Q: What does hybrid DFT (HSE06) give for Zr5TaRu8Al2 in P2/m, #10?
A: The ΔE_f is -0.93 eV/atom.

Q: What does DFT (PBEsol) give for CoNiCu6 in R3m?
A: The ΔE_f is 0.03 eV/atom.

Q: What does DFT (PBEsol) give for Zr2VSi2 in P4/mbm, #127?
A: The ΔE_f is -0.83 eV/atom.

Q: What does PET-OMAD-S (machine-learned potential) give for Nb2WSi4Ge2 in C2?
A: The ΔE_f is -0.46 eV/atom.

Task: estimate the hybrid DFT (HSE06) result for La5Y3S8 in R-3m, #166 (remark: doubtful: it includes the strain energy of another functional's geometry).
Answer: ΔE_f -2.29 eV/atom

Task: estimate the DFT (PBEsol) result for Zr4AsN3 in Pm-3m, #221.
Answer: ΔE_f -1.23 eV/atom

Q: What does r2SCAN+D3(BJ)-ATM give for ScPdIn2 in Cmcm, #63 (remark: doubtful: it includes the strain energy of another functional's geometry)?
A: The ΔE_f is -0.65 eV/atom.

Task: estimate the DFT (PBEsol) result for ordered Cs0.5Li0.5CuBr2 in I222, #23.
Answer: ΔE_f -1.05 eV/atom

Q: What does MS-B86bl give for InAu2Sb in P-6m2, #187 (remark: doubtful: it includes the strain energy of another functional's geometry)?
A: The ΔE_f is -0.22 eV/atom.

Task: estimate the rVV10 result for Cu3Al2InSe6 in C2.
Answer: ΔE_f -0.42 eV/atom

Q: What does vdW-DF2 give for PbSnSSe in Cm, #8 (remark: doubtful: it includes the strain energy of another functional's geometry)?
A: The ΔE_f is -0.56 eV/atom.

Q: What does DFT (r2SCAN) give for Pt6Ni5Si in Cmmm, #65?
A: The ΔE_f is -0.24 eV/atom.

Task: estimate the DFT-LDA result for Zr4GaB in P4/mcc, #124.
Answer: ΔE_f -0.43 eV/atom

Q: What does PET-OMat-S (machine-learned potential) give for Lu3NiGa2InGe2 in Amm2, #38?
A: The ΔE_f is -0.55 eV/atom.

Q: What does SCAN+rVV10 give for Zr6MoWN12 in Cm (remark: doubtful: it includes the strain energy of another functional's geometry)?
A: The ΔE_f is -1.49 eV/atom.

Q: What does DFT (r2SCAN) give for eta-AuSn4 in Ccce, #68?
A: The ΔE_f is 0.03 eV/atom.
As measured, AuSn4 (phase not stated) has a formation enthalpy of -9.25 kcal/mol (298.15 K).

Q: What does SCAN+rVV10 give for Sc3Pt2 in P-3m1, #164 (remark: doubtful: it includes the strain energy of another functional's geometry)?
A: The ΔE_f is -1.31 eV/atom.

Task: estimate the hybrid DFT (HSE06) result for LiBa2Sr2Bi3O12 in Fmmm, #69.
Answer: ΔE_f -1.81 eV/atom

Task: estimate the DFT (r2SCAN) result for ordered AlP0.25As0.25Sb0.5 in Amm2, #38.
Answer: ΔE_f -0.41 eV/atom

Q: What does DFT (r2SCAN) give for AlZn2SbO6 in R3?
A: The ΔE_f is -2.02 eV/atom.

Q: What does mBEEF give for In2GaP2Sb in Imm2, #44 (remark: doubtful: it includes the strain energy of another functional's geometry)?
A: The ΔE_f is -0.27 eV/atom.

Q: What does hybrid DFT (HSE06) give for VCuAl in P4/nmm, #129 (remark: doubtful: it includes the strain energy of another functional's geometry)?
A: The ΔE_f is -0.25 eV/atom.

Task: estimate the DFT (r2SCAN) result for SiO2 in Cmc2_1, #36.
Answer: ΔE_f -3.01 eV/atom
In experiments on SiO2 (α-quartz), the formation enthalpy is -910.7 kJ/mol (298 K, assessed for consistency with phase equilibria).

Task: estimate the DFT-LDA result for RbMgIrCl6 in P312, #149 (remark: doubtful: it includes the strain energy of another functional's geometry).
Answer: ΔE_f -1.49 eV/atom